Simulation summary

monoclinic InGaN2 (Cc, No. 9), neutral Ga monovacancy (V_Ga) (site 2 of 2), 32-atom simulation cell, with respect to the elemental phases by DFT-r2SCAN => E_form 7.39 eV
monoclinic ZrTaC (C2/m, No. 12) by PET-MAD-S 1.6 (machine-learned potential) (remark: doubtful: the cell is unstable against strain in DFT) => B0 166 GPa
tetragonal Mg3Ge2(100) surface (P43212, No. 96), film thickness 5.3 Å by DFT-PBEsol => vacuum work function 3.87 eV
rhombohedral HfZrTi3N5 (R3m, No. 160), neutral Hf monovacancy (V_Hf), 40-atom simulation cell, with respect to the elemental phases by PET-OMat-S (machine-learned potential) => E_form 2.64 eV
triclinic Zr4Co3RuSi4 (P-1, No. 2) by DFT-PBEsol (remark: doubtful: it relaxed to a cell whose proportions differ from the given one's by over 8%) => volume per atom 14.8 Å^3/atom
TeO3 (R-3c), W substituting for Te, 1 in 8 by DFT-HSE06 (remark: doubtful: two programs disagree under PBEsol) => ΔE_sub -4.85 eV
tetragonal Y2GeMoO8 (I-4, No. 82) by r2SCAN50 => calculated widest gap in the density of states around EF 7.590 eV, calculated electronic gap between occupied and empty levels 7.590 eV
tetragonal Sc2IrO6 (P42/mnm, No. 136), Sr dopant on a Sc site (Sr_Sc), sublattice concentration 1/8 by DFT-r2SCAN => ΔE_sub 4.41 eV
trigonal In3Au3PdSn2 (P3m1, No. 156), neutral In monovacancy (V_In) (4-fold site), 36-atom host supercell by vdW-DF-C09 => N(E) within ~0.4 eV of EF 0.378 states/eV per atom
tetragonal Co2Ni(001) surface (I41/amd, No. 141), film thickness 10.3 Å by PET-OMat-S (machine-learned potential) => surface formation energy 2.46 J/m2
hexagonal Ru7Co (P-6m2, No. 187) by DFT-PBEsol => lattice parameter along the a axis 2.678 Å, lattice constant c 16.75 Å, D_calc 12.24 g/cm3, average nearest-neighbor distance 2.590 Å, shortest nearest-neighbor distance 2.533 Å
trigonal MgScSe2 (P-3m1, No. 164) by DFT-PBEsol => N(E) within ~0.4 eV of EF 0.348 states/eV per atom
monoclinic Sc3PTe (P21/m, No. 11), Br dopant on a Te site (Br_Te), sublattice concentration 1/6 by DFT-r2SCAN => N(E) within ~0.4 eV of EF 0.753 states/eV per atom
tetragonal Ti5Se4 (I4/m, No. 87), Fe dopant on a Ti site (Fe_Ti) (12-fold site), sublattice concentration 1/15 by HSE03 (remark: doubtful: the run may have ended in a false, metastable or unconverged electronic or spin state) => net magnetic moment of the simulation cell (spin only) 1.78 μB
orthorhombic Ba2PbSrO4 (Cmmm, No. 65) by DFT-HSE06 => directional harmonic mean hole mass ⟨1/mh*⟩⁻¹ 0.806 m₀, GH 42.57 GPa, Young's modulus (Voigt–Reuss–Hill average) 109.2 GPa, ν_VRH 0.283, longitudinal sound velocity vl (polycrystalline) 4.547 km s⁻¹, shear sound speed (polycrystalline) 2.501 km s⁻¹
tetragonal MnFe2CoNi2(110) surface (P4/mmm, No. 123), film thickness 5.2 Å by SOGGA => N(E) within ~0.2 eV of EF 1.041 states/eV per atom, near-EF spin polarization -46.44 %, maximum atom-resolved spin moment 3.842 μB
tetragonal Ba3Mg4La(110) surface (P4/mmm, No. 123), film thickness 14.6 Å by DFT-r2SCAN => vacuum work function 2.60 eV
monoclinic Tl5HgNb2S8 (C2, No. 5), close dopant pair by DFT (LDA) (remark: doubtful: it includes the strain energy of another functional's geometry) => pair binding energy (negative = bound) -0.667 eV
orthorhombic Al6S2OSe6 (Imm2, No. 44) by DFT-PBEsol => ΔEf -1.06 eV atom⁻¹
Ba2CuZn (R3m) by DFT-PBEsol => volume per atom 35.4 Å^3/atom
tetragonal RhCo2(100) surface (P4/nmm, No. 129), film thickness 5.2 Å by DFT-HSE06 => calculated energy band gap 0.00 eV
trigonal PtCu2(11-20) surface (P-3m1, No. 164), film thickness 6.7 Å by DFT-HSE06 => calculated energy band gap 0.00 eV
HfTi4N5 (I4/mmm), Zr substituting for Hf, 1 in 5 by DFT-HSE06 => N(E) within ~0.4 eV of EF 0.334 states/eV per atom
CdI2-type PdTe2, Be dopant on a Pd site (Be_Pd), sublattice concentration 1/9 by DFT-PBEsol => ΔE_sub 1.14 eV